Computed values

## monoclinic Au1 K1 S3 (C2/c), (001) facet, 3.4 Å film
HISS results
remark: doubtful: it includes the strain energy of another functional's geometry
surface energy: 0.09 J/m2

## tetragonal Cu4 Ru1 Y5 (P4/mmm), (110) facet, 9.6 Å film
r²SCAN+SOC results
work function: 3.38 eV

## orthorhombic Pd2 Si2 Zr1 (Cmc21), (010) facet, 11.2 Å film
HSE12s results
computed band gap: 0.00 eV

## rhombohedral Cr1 In1 O2 (R-3m)
r2SCAN meta-GGA results
remark: doubtful
density of states within about 0.2 eV of the Fermi level: 0.017 states/eV per atom

## monoclinic Ir1 Ru1 Y4 (C2/c), neutral v_Y defect (12-fold site), 24-atom cell, from the pure elements
r2SCAN meta-GGA results
defect formation energy: 2.36 eV

## orthorhombic Al1 Ga2 In2 P3 S3 (Pmm2)
DFT (PBEsol) results
hole mass (harmonic mean over directions): 0.843 m_e
shear modulus (Hill average): 23.68 GPa
Young's modulus (Hill average): 60.86 GPa
highest zone-centre vibration of the computed cell: 439.3 cm⁻¹
energy of mixing from In2Ga3P3S3 and In2Al3P3S3 in the Pmm2 structure: 10.65 meV/atom
Poisson's ratio (Hill average): 0.285

## orthorhombic Ge2 N8 Si3 Sn1 (Imm2), neutral v_N defect (next to 1 Ge and 3 Si), 28-atom cell, from the pure elements
DFT (PBEsol) results
defect formation energy: 4.04 eV

## orthorhombic Ir5 Ta3 (Cmmm), neutral v_Ir defect (site 1 of 3), 32-atom cell
r2SCAN meta-GGA results
mean outward shift of the defect site's first shell of neighbours: -0.039 Å
largest shift of a host atom: 0.198 Å

## RbK2I3 (P-3m1), (10-10) surface, 13.1 Å film
DFT (PBEsol) results
ionization energy: 4.70 eV

## rhombohedral B2 Eu3 O6 (R-3c), neutral v_B defect, 44-atom cell
DFT (PBEsol) results
mean outward shift of the defect site's first shell of neighbours: 0.752 Å
largest shift of a host atom: 1.522 Å

## CsKH2Br4 (I422)
PET-MAD-S 1.6 (machine-learned potential) results
volume: 31.8 Å³/atom

## rhombohedral Cd4 Hg1 Se2 Te3 (R3m), (010) facet, 6.7 Å film
SG4 results
electron affinity: 3.87 eV

## HgBi2 (P-3m1), (0001) surface, 10.7 Å film
r²SCAN+D4 results
density of states within about 0.2 eV of the Fermi level: 0.882 states/eV per atom

## V4Al5 (I4/mmm), (001) surface, 7.1 Å film
r2SCAN meta-GGA results
mean distance to the nearest neighbour: 2.558 Å
distance between the film's outermost nuclei: 5.716 Å
shortest distance between two atoms: 2.373 Å

## monoclinic Ga1 In2 P2 Sb1 (Cm), Sn_In defect (next to 3 P and 1 Sb), 1 in 12
N12 results
computed gap between filled and empty levels: 0.000 eV

## monoclinic Se5 Sr1 Y4 (C2/m)
rVV10 results
remark: doubtful: it includes the strain energy of another functional's geometry
energy of formation: -1.79 eV/atom

## orthorhombic RuB2, Nb_Ru defect, 1 in 8
r²SCAN-L results
substitution energy: -0.44 eV

## monoclinic Eu1 I2 (P21/c), (001) facet, 7.7 Å film
HSE06 hybrid DFT results
largest spin moment on one atom: 6.984 μB

## cubic Au3 In1 (Fm-3m)
OFR2 results
remark: doubtful: the cell and its end members may not have kept one structure
energy of mixing from Au and In in the Im-3m structure: -119.3 meV/atom

## hexagonal Fe3 Si1 Zr2 (P63/mmc)
PBEsol+DMFT results
largest lasting moment of a d shell in the paramagnet: 1.057 μB
largest instantaneous moment of a d shell: 2.028 μB
mass enhancement of the quasiparticles: 2.534

## hexagonal C1 Si5 (P-6m2), O_C defect, 25% O
DFT (PBEsol) results
lattice constant a: 3.635 Å
lattice constant c: 17.78 Å
mean distance from the doped site to its 4 nearest neighbours: 2.046 Å
change in volume per atom: 2.326 %

## tetragonal Sb2 Zn1 (P43212), (100) facet, 8.9 Å film
r2SCAN meta-GGA results
surface energy: 0.49 J/m2

## tetragonal Al2 Fe1 Rh3 (P4/mmm), Ni_Fe defect, 1 in 4
DFT (PBEsol) results
density of states within about 0.4 eV of the Fermi level: 0.516 states/eV per atom
spin polarisation near the Fermi level: -46.13 %
net spin moment of the cell: 13.86 μB
largest spin moment on one atom: 3.228 μB

## Fe3Al (I4/mmm)
EAM (force field) results
volume: 12.5 Å³/atom

## Pt3Ag2 (I4/mmm), (110) surface, 5.9 Å film
HSE06 hybrid DFT results
remark: doubtful: it includes the strain energy of another functional's geometry
surface energy: 1.51 J/m2

## tetragonal Al3 Co2 Pd1 (P4/mmm), (110) facet, 7.9 Å film
HSE06 hybrid DFT results
computed band gap: 0.00 eV

## alpha-Cu3V2O8 (P-1)
LDA+U results
largest spin moment on one atom: 0.674 μB

## triclinic Ge2 Sb1 Te4 (P-1), Se_Te defect (5-fold site), 1 in 20
r2SCAN meta-GGA results
density of states within about 0.4 eV of the Fermi level: 0.328 states/eV per atom

## orthorhombic Au1 B2 Zr2 (Cmmm), (110) facet, 9.1 Å film
DFT (PBEsol) results
surface energy: 2.76 J/m2

## tetragonal Ir1 Nb2 Si2 (P4/mbm)
PET-OMat-S (machine-learned potential) results
volume: 15.5 Å³/atom

## CdHgSeTe (P3m1), neutral Cd-on-Hg antisite (next to 4 Te), 48-atom cell
r2SCAN meta-GGA results
mean outward shift of the defect site's first shell of neighbours: -0.006 Å
largest shift of a host atom: 0.010 Å

## monoclinic C1 Ge2 Si4 Sn1 (Cm)
vdW-DF3-opt1 results
volume: 19.5 Å³/atom